{"compound": "potassium triniobate (KNb₃O₈)", "space_group": "Cmcm", "method": "HSEsol", "highest Γ-point phonon frequency including LO-TO splitting [cm⁻¹]": 1041}
{"compound": "delafossite CuGaO2", "space_group": "R-3m", "method": "r2SCAN0", "highest Γ-point phonon frequency including LO-TO splitting [cm⁻¹]": 792}